First-principles data

[PBEsol+DMFT] monoclinic Y2FeC2 [C2/m, no. 12], neutral vacant carbon site (Va_C) (next to 1 Fe), 30-atom cell: maximum PM-phase persistent d-shell moment = 0.966 μB, largest equal-time local magnetic moment of any d shell = 2.002 μB
[PBEsol+DMFT] HfFe2Ge [Fm-3m], (110) surface, 4.2 Å film: maximum PM-phase persistent d-shell moment = 0.773 μB, largest equal-time local magnetic moment of any d shell = 1.858 μB, effective mass enhancement = 2.000
[PBEsol+DMFT] Ni2Fe2CoPd2 [Pm]: maximum PM-phase persistent d-shell moment = 2.437 μB, largest equal-time local magnetic moment of any d shell = 2.712 μB
[PBEsol+DMFT] orthorhombic YPdAs [Pnma, no. 62]: maximum PM-phase persistent d-shell moment = 0.000 μB, largest equal-time local magnetic moment of any d shell = 0.726 μB
[PBEsol+DMFT] L10 NiFe [P4/mmm], In substituting for Fe, 1 in 16: maximum PM-phase persistent d-shell moment = 2.329 μB, largest equal-time local magnetic moment of any d shell = 2.637 μB
[PBEsol+DMFT] orthorhombic MnGaAl [Amm2, no. 38]: maximum PM-phase persistent d-shell moment = 1.170 μB, largest equal-time local magnetic moment of any d shell = 2.209 μB, effective mass enhancement = 2.598
[PBEsol+DMFT] cubic ScMoCr4 [F-43m, no. 216], cobalt atom occupying a chromium lattice site (Co_Cr), 25% Co: maximum PM-phase persistent d-shell moment = 0.323 μB, largest equal-time local magnetic moment of any d shell = 2.011 μB
[PBEsol+DMFT] (100)-oriented orthorhombic CaMnOS surface [Cmc21, no. 36], 3.7 Å film (remark: not the ground state): maximum PM-phase persistent d-shell moment = 4.783 μB, largest equal-time local magnetic moment of any d shell = 4.805 μB
[PBEsol+DMFT] trigonal NbMoCo4 [P-3m1, no. 164]: maximum PM-phase persistent d-shell moment = 0.352 μB, largest equal-time local magnetic moment of any d shell = 1.788 μB, effective mass enhancement = 1.430
[PBEsol+DMFT] ilmenite NiTiO3 [R-3], Ir substituting for Ni, 1 in 8: maximum PM-phase persistent d-shell moment = 1.861 μB, largest equal-time local magnetic moment of any d shell = 1.902 μB
[PBEsol+DMFT] cubic MgV4S8 [F-43m, no. 216]: maximum PM-phase persistent d-shell moment = 0.846 μB, largest equal-time local magnetic moment of any d shell = 1.946 μB
[PBEsol+DMFT] tetragonal Fe3PtNi4 [I4/mmm, no. 139], neutral vacant iron site (Va_Fe) (next to 4 Fe and 8 Ni), 32-atom cell: maximum PM-phase persistent d-shell moment = 2.645 μB, largest equal-time local magnetic moment of any d shell = 2.830 μB
[PBEsol+DMFT] alpha-NbPd3, silicon atom occupying a palladium lattice site (Si_Pd) (site 2 of 2), 1 in 27: maximum PM-phase persistent d-shell moment = 0.242 μB, largest equal-time local magnetic moment of any d shell = 1.790 μB
[PBEsol+DMFT] FeCoAs4 [P2/m]: maximum PM-phase persistent d-shell moment = 0.375 μB, largest equal-time local magnetic moment of any d shell = 1.644 μB
[PBEsol+DMFT] tetragonal CaCo2BP [I4mm, no. 107]: maximum PM-phase persistent d-shell moment = 0.058 μB, largest equal-time local magnetic moment of any d shell = 1.377 μB, effective mass enhancement = 1.207
[PBEsol+DMFT] tetragonal copper cadmium germanium selenide, chromium atom occupying a cadmium lattice site (Cr_Cd), 1 in 4: maximum PM-phase persistent d-shell moment = 4.583 μB, largest equal-time local magnetic moment of any d shell = 4.633 μB
[PBEsol+DMFT] Ta2NbVN4 [P-6m2], Mo substituting for V, 1 in 4: maximum PM-phase persistent d-shell moment = 0.130 μB, largest equal-time local magnetic moment of any d shell = 1.690 μB
[PBEsol+DMFT] CoTe [P4/nmm]: maximum PM-phase persistent d-shell moment = 0.267 μB, largest equal-time local magnetic moment of any d shell = 1.452 μB
[PBEsol+DMFT] orthorhombic Cs2CuMnI3Cl3 [Fmm2, no. 42] (remark: doubtful: differences from other cells or methods may come from unequal k-meshes, smearings or other settings): maximum PM-phase persistent d-shell moment = 4.764 μB, largest equal-time local magnetic moment of any d shell = 4.790 μB
[PBEsol+DMFT] Y-124 (Y-124): maximum PM-phase persistent d-shell moment = 0.481 μB, largest equal-time local magnetic moment of any d shell = 0.904 μB
[PBEsol+DMFT] cubic MnAl (manganese aluminum) [Pm-3m, no. 221], (110) facet, 10.3 Å film: maximum PM-phase persistent d-shell moment = 3.454 μB, largest equal-time local magnetic moment of any d shell = 3.600 μB
[PBEsol+DMFT] hexagonal La3MnGaS7 [P63, no. 173], selenium atom occupying a sulfur lattice site (Se_S) (site 1 of 3), 1 in 14 (remark: not the ground state): maximum PM-phase persistent d-shell moment = 4.700 μB, largest equal-time local magnetic moment of any d shell = 4.732 μB
[PBEsol+DMFT] rhombohedral MnB2TiO6 [R-3, no. 148], neutral vacant titanium site (Va_Ti), 40-atom cell: maximum PM-phase persistent d-shell moment = 3.928 μB, largest equal-time local magnetic moment of any d shell = 4.011 μB
[PBEsol+DMFT] (100)-oriented orthorhombic NbCo5 surface [Cmmm, no. 65], 5.3 Å film: maximum PM-phase persistent d-shell moment = 1.535 μB, largest equal-time local magnetic moment of any d shell = 1.846 μB, effective mass enhancement = 3.635